Formula, System, Method, Remark, Result
transformation of HF plus Ge(OH)3(SnH3) into GeF(OH)3 plus SnH4 under aqueous conditions, "1 mol dm⁻³ in pure water, undissociated forms, no explicit solvent", r²SCAN-D4/SMD//B3LYP-D4, checked against only a few measurements; the continuum hydrates HF too weakly, change in Gibbs energy on reaction at 25 °C -21.0 kJ mol⁻¹
transformation of H2O plus SiCl(OSiH3)3 into SiH3(OH) plus SiCl(OH)(OSiH3)2 under aqueous conditions, "1 mol dm⁻³ in pure water, undissociated forms, no explicit solvent", DLPNO-CCSD(T)/CBS//B3LYP-D4 plus ωB97M-V/SMD solvation, checked against only a few measurements, change in Gibbs energy on reaction at 25 °C 10.2 kJ mol⁻¹
transformation of H2O plus Ge(OH)(GeH3)2(SiH3) into Ge(OH)2(GeH3)2 plus SiH4 under aqueous conditions, "1 mol dm⁻³ in pure water, undissociated forms, no explicit solvent", ωB97M-V/SMD//B3LYP-D4, checked against only a few measurements, change in Gibbs energy on reaction at 25 °C -29.4 kJ mol⁻¹; electronic reaction energy -11.5 kJ mol⁻¹
the aqueous reaction H3PO4 + Zn(OH)(OZn(OH)(H2O)2)(H2O)2 → Zn(OH)(OP(O)(OH)2)(H2O)2 + Zn(OH)2(H2O)2, "undissociated molecules at 1 mol/L in pure water, no explicit solvent", ωB97M-V/C-PCM//B3LYP-D4, checked against only a few measurements, change in Gibbs energy on reaction at 25 °C 18.3 kJ mol⁻¹
aqueous reaction H3PO4 + H6N2O2Si2 (SMILES O[Si]1(O)N[SiH2]N1) → Si(OH)2(NHSiH2NH2)(OP(O)(OH)2), "1 mol dm⁻³ in pure water, undissociated forms, no explicit solvent", r²SCAN-D4/SMD//B3LYP-D4, checked against only a few measurements, change in Gibbs energy on reaction at 25 °C -129.1 kJ mol⁻¹
transformation of H2O2 plus SiH(GeH3)3 into H2O plus SiH(GeH3)2(OGeH3) under aqueous conditions, "1 mol dm⁻³ in pure water, undissociated forms, no explicit solvent", DLPNO-CCSD(T)/CBS//B3LYP-D4 plus ωB97M-V/SMD solvation, checked against only a few measurements, change in Gibbs energy on reaction at 25 °C -414.5 kJ mol⁻¹
transformation of Si(OH)3(CH3) plus HF into CH4 plus SiF(OH)3 under aqueous conditions, "1 mol dm⁻³ in pure water, undissociated forms, no explicit solvent", ωB97M-V/C-PCM//B3LYP-D4, checked against only a few measurements, change in Gibbs energy on reaction at 25 °C -139.3 kJ mol⁻¹
aqueous reaction SiF(NH2)2(N(SiH3)2) + H3PO4 → SiF(NH2)2(OP(O)(OH)2) + SiH3(NHSiH3), "1 mol dm⁻³ in pure water, undissociated forms, no explicit solvent", PBE0-D3(BJ)/SMD//B3LYP-D4, checked against only a few measurements, change in Gibbs energy on reaction at 25 °C -42.3 kJ mol⁻¹
[Si(OH)3(SiH2BH3)]⁻ + HF → [SiH3(BH3)]⁻ + SiF(OH)3 (in water), "1 mol dm⁻³ in pure water, undissociated forms, no explicit solvent", LC-ωPBE-D3(BJ)/SMD//B3LYP-D4, "ωB97M-V favors borates' fluorination far too much, to judge by measurements; the continuum hydrates HF too weakly; continuum solvation is poor at so high a charge", change in Gibbs energy on reaction at 25 °C -146.6 kJ mol⁻¹
transformation of CH3C(O)OOH plus GeH(GeH3)2(SiH3) into CH3COOH plus GeH(GeH3)(SiH3)(OGeH3) under aqueous conditions, "1 mol dm⁻³ in pure water, undissociated forms, no explicit solvent", DLPNO-CCSD(T)/CBS//B3LYP-D4 plus ωB97M-V/SMD solvation, checked against only a few measurements, change in Gibbs energy on reaction at 25 °C -338.4 kJ mol⁻¹
process NH3 + Si(OH)3(OSiF(OH)2) → SiF(OH)2(NH2) + Si(OH)4 in the aqueous phase, "1 mol dm⁻³ in pure water, undissociated forms, no explicit solvent", ωB97M-V/SMD//B3LYP-D4, checked against only a few measurements, change in Gibbs energy on reaction at 25 °C 42.1 kJ mol⁻¹; electronic reaction energy 49.7 kJ mol⁻¹
the aqueous reaction SiF3(OSiH3) + H3PO4 → SiF3(OP(O)(OH)2) + SiH3(OH), "undissociated molecules at 1 mol/L in pure water, no explicit solvent", ωB97M-V/C-PCM//B3LYP-D4, checked against only a few measurements, change in Gibbs energy on reaction at 25 °C 27.4 kJ mol⁻¹
the aqueous reaction H2O2 + GeF(OH)3 → HF + Ge(OH)3(OOH), "undissociated molecules at 1 mol/L in pure water, no explicit solvent", ωB97M-V/C-PCM//B3LYP-D4, checked against only a few measurements, change in Gibbs energy on reaction at 25 °C 39.5 kJ mol⁻¹
process HCl + Sn(OH)3(OIn(OH)2(H2O)) → In(OH)3(H2O) + SnCl(OH)3 in the aqueous phase, "1 mol dm⁻³ in pure water, undissociated forms, no explicit solvent", PBE0-D3(BJ)/SMD//B3LYP-D4, checked against only a few measurements, change in Gibbs energy on reaction at 25 °C -57.7 kJ mol⁻¹
aqueous reaction H2O + H8Si4 (SMILES [SiH2]1[SiH2][SiH2][SiH2]1) → SiH2(OH)(SiH2SiH2SiH3), "1 mol dm⁻³ in pure water, undissociated forms, no explicit solvent", r²SCAN-D4/SMD//B3LYP-D4, checked against only a few measurements, change in Gibbs energy on reaction at 25 °C -90.6 kJ mol⁻¹
aqueous reaction H10N6Si4 (SMILES N1[SiH]2N[SiH]3N[SiH]1N[SiH](N2)N3) + H2O → H12N6OSi4 (SMILES N[SiH]1N[SiH]2N[SiH](O)N[SiH](N1)N2), "1 mol dm⁻³ in pure water, undissociated forms, no explicit solvent", DLPNO-CCSD(T)/CBS//B3LYP-D4 plus ωB97M-V/SMD solvation, checked against only a few measurements, change in Gibbs energy on reaction at 25 °C -86.5 kJ mol⁻¹
process HF + Si(OH)3(OAl(OH)2(H2O)) → Si(OH)4 + AlF(OH)2(H2O) in the aqueous phase, "1 mol dm⁻³ in pure water, undissociated forms, no explicit solvent", DLPNO-CCSD(T)/CBS//B3LYP-D4 plus ωB97M-V/SMD solvation, checked against only a few measurements; the continuum hydrates HF too weakly, change in Gibbs energy on reaction at 25 °C -40.1 kJ mol⁻¹
the aqueous reaction H2O2 + In(OH)2(OInF(OH)(H2O))(H2O) → InF(OH)(OOH)(H2O) + In(OH)3(H2O), "undissociated molecules at 1 mol/L in pure water, no explicit solvent", PBE0-D3(BJ)/SMD//B3LYP-D4, checked against only a few measurements, change in Gibbs energy on reaction at 25 °C 52.4 kJ mol⁻¹
the aqueous reaction H2O + [SiH(OH)(BH3)(SiH3)]⁻ → [Si(OH)2(BH3)(SiH3)]⁻ + H2, "undissociated molecules at 1 mol/L in pure water, no explicit solvent", ωB97M-V/SMD//B3LYP-D4, checked against only a few measurements, change in Gibbs energy on reaction at 25 °C -75.2 kJ mol⁻¹; electronic reaction energy -64.9 kJ mol⁻¹
transformation of H2O2 plus GeH(SiH3)3 into H2O plus GeH(SiH3)2(OSiH3) under aqueous conditions, "1 mol dm⁻³ in pure water, undissociated forms, no explicit solvent", ωB97M-V/SMD//B3LYP-D4, checked against only a few measurements, change in Gibbs energy on reaction at 25 °C -410.6 kJ mol⁻¹; electronic reaction energy -423.3 kJ mol⁻¹
solution-phase reaction Si(OH)(NH2)2(NHSiH3) + H2SO4 → SiH3(NH2) + Si(OH)(NH2)2(OS(O)2(OH)) with water as the solvent, "1 mol dm⁻³ in pure water, undissociated forms, no explicit solvent", DLPNO-CCSD(T)/CBS//B3LYP-D4 plus ωB97M-V/SMD solvation, checked against only a few measurements, change in Gibbs energy on reaction at 25 °C -101.6 kJ mol⁻¹
transformation of CH3C(O)OOH plus SiHF(GeH3)2 into CH3COOH plus SiHF(GeH3)(OGeH3) under aqueous conditions, "1 mol dm⁻³ in pure water, undissociated forms, no explicit solvent", LC-ωPBE-D3(BJ)/SMD//B3LYP-D4, checked against only a few measurements, change in Gibbs energy on reaction at 25 °C -454.9 kJ mol⁻¹
transformation of HCl plus Ti(OH)3(OTiF3) into TiF3Cl plus Ti(OH)4 under aqueous conditions, "1 mol dm⁻³ in pure water, undissociated forms, no explicit solvent", ωB97M-V/SMD//B3LYP-D4, checked against only a few measurements, change in Gibbs energy on reaction at 25 °C 15.8 kJ mol⁻¹; electronic reaction energy 25.8 kJ mol⁻¹
transformation of HF plus Si(OH)3(SiH2OH) into SiH3(OH) plus SiF(OH)3 under aqueous conditions, "1 mol dm⁻³ in pure water, undissociated forms, no explicit solvent", r²SCAN-D4/SMD//B3LYP-D4, checked against only a few measurements; the continuum hydrates HF too weakly, change in Gibbs energy on reaction at 25 °C -170.6 kJ mol⁻¹